{"compound": "CrSi2-type TaGe2", "system": "(11-20) surface plane, 9.1 Å film", "method": "PBEsol", "remark": "doubtful", "DOS within ~0.2 eV of EF [states/eV per atom]": 0.342}
{"compound": "Fe4CoPt2Ni", "space_group": "P4mm", "system": "(110) surface, 7.5 Å film", "method": "HSE06", "remark": "doubtful: it includes the strain energy of another functional's geometry", "surface energy per unit area [J m⁻²]": 2.06}